Simulation summary

A Cr substitutional on La (CrLa) in A-La₂O₃ (net spin 1 μB at charge +2 and 2 μB at charge +1) was studied in r2SCAN meta-GGA (remark: the host also self-traps holes; such energies were too low in their lab check), where its Franck-Condon photoionization energy for hole release from charge +2 equals 2.16 eV.

Si on Y's site in cubic Y2O3 (Ia-3) (on the Y site with 6 O neighbours at a mean 2.28 Å, net spin 1 μB at charge +2 and 0 μB at charge +1) was studied in HISS (remark: the host also self-traps holes; such values missed their lab check), where its Franck-Condon photoionization energy for hole release from charge +2 equals 2.67 eV.

Pd on Zr's site in monoclinic ZrO2 (P21/c) (net spin 2 μB at charge +2 and 1 μB at charge +1, in a metastable form at charge +2) was studied in HSE06 hybrid DFT (remark: the same atoms are lower as another defect; the host also self-traps holes; such energies were too low in their lab check), where its Franck-Condon photoionization energy for hole release from charge +2 equals 1.47 eV.

Al on Si's site next to Te on Si's site in diamond cubic Si (Fd-3m) (net spin 0 μB at charge +1 and 1 μB at charge 0) was studied in r2SCAN meta-GGA (remark: depends on the cell's size; such energies were too low in their lab check), where its vertical defect-to-conduction-band transition energy, initial charge 0 equals 0.08 eV, its vertical emission energy for radiative hole capture at charge state 0 equals 0.70 eV and its Franck-Condon photoionization energy for hole release from charge +1 equals 0.74 eV.

A Si substitutional on Hf (SiHf) in ordered Hf₀.₅Zr₀.₅O₂ (Pc) (net spin 1 μB at charge +1 and 0 μB at charge 0) was studied in DD-r2SCAN (remark: it has rearranged away from the named sites; the host also self-traps holes; such values missed their lab check), where its Franck-Condon photoionization energy for hole release from charge +1 equals 3.05 eV.

Within HSE06 hybrid DFT, a N substitutional on O (NO) in cubic Sc₂O₃ (net spin 0 μB at charge +1 and 1 μB at charge 0) (remark: a lower electronic state was found; such energies were too low in their lab check) is found to have a Franck-Condon photoionization energy for hole release from charge +1 of 5.67 eV.

Within r2SCAN meta-GGA, the Al–vacancy complex (AlHf–VO) in monoclinic HfO₂ (on the O site with 3 Hf neighbours at a mean 2.08 Å, net spin 1 μB at charge 0 and 0 μB at charge -1, in a metastable form at charge -1) (remark: such energies were too low in their lab check) is found to have a vertical defect-to-conduction-band transition energy, initial charge -1 of 1.52 eV.

A native Al interstitial (Alᵢ) in Al1 N1 (net spin 0 μB at charge +1 and 1 μB at charge 0) was studied in DD-r2SCAN (remark: such values missed their lab check), where its vertical defect-to-conduction-band transition energy, initial charge 0 equals 2.11 eV, its vertical emission energy for radiative hole capture at charge state 0 equals 4.54 eV and its Franck-Condon photoionization energy for hole release from charge +1 equals 6.62 eV.

The F–S complex (FN–SN) in Ga1 N1 (net spin 0 μB at charge +3 and 1 μB at charge +2, in a metastable form at charge +3) was studied in r2SCAN meta-GGA (remark: one charge is never the lowest (negative U); the pair isn't bound at some charges; such energies were too low in their lab check), where its vertical defect-to-conduction-band transition energy, initial charge +2 equals 2.27 eV and its vertical emission energy for radiative hole capture at charge state +2 equals 0.10 eV.

Within DD-r2SCAN, a N substitutional on O (NO) in cubic In₂O₃ (net spin 1 μB at charge 0 and 0 μB at charge -1) (remark: such values missed their lab check) is found to have a vertical defect-to-conduction-band transition energy, initial charge -1 of 2.00 eV.

Within HISS, a Si substitutional on Al (SiAl) in θ-Al₂O₃ (C2/m) (on the Al site with 4 O neighbours at a mean 1.77 Å, net spin 1 μB at charge 0 and 0 μB at charge -1) (remark: one charge is never the lowest (negative U); a lower electronic state was found; such values missed their lab check) is found to have a vertical defect-to-conduction-band transition energy, initial charge -1 of 2.93 eV and a vertical emission energy for radiative hole capture at charge state -1 of 4.91 eV.

Within HSE06 hybrid DFT, a vacancy of Ge in α-quartz GeO2 (P3121) (net spin 0 μB at charge -2 and 1 μB at charge -3, in a metastable form at charge -2) (remark: a lower electronic state was found; one charge is never the lowest (negative U); an unsure charge correction; such energies were too low in their lab check) is found to have a vertical defect-to-conduction-band transition energy, initial charge -3 of 5.19 eV and a vertical emission energy for radiative hole capture at charge state -3 of 0.39 eV.

Within r2SCAN meta-GGA, Pt on Ga's site in zinc-blende GaP (F-43m) (net spin 1 μB at charge -2 and 0 μB at charge -3) (remark: such energies were too low in their lab check) is found to have a vertical defect-to-conduction-band transition energy, initial charge -3 of 0.25 eV and a vertical emission energy for radiative hole capture at charge state -3 of 1.59 eV.

Within DD-r2SCAN, a Cu substitutional on Ti (CuTi) in rutile TiO₂ (net spin 1 μB at charge -2 and 0 μB at charge -3) (remark: a lower electronic state was found; depends on the cell's size; such values missed their lab check) is found to have a vertical defect-to-conduction-band transition energy, initial charge -3 of 1.29 eV.

Within HISS, N on O's site in rutile SnO2 (P42/mnm) (net spin 1 μB at charge 0 and 0 μB at charge -1) (remark: such values missed their lab check) is found to have a vertical defect-to-conduction-band transition energy, initial charge -1 of 1.91 eV and a vertical emission energy for radiative hole capture at charge state -1 of 2.14 eV.

The C–vacancy complex (CAs–VGa) in As1 Ga1 (net spin 0 μB at charge 0 and 1 μB at charge -1, in a metastable form at charge -1) was studied in r2SCAN meta-GGA (remark: the same atoms are lower as another defect; the pair isn't bound at some charges; such energies were too low in their lab check), where its vertical defect-to-conduction-band transition energy, initial charge -1 equals 0.47 eV and its vertical emission energy for radiative hole capture at charge state -1 equals 0.49 eV.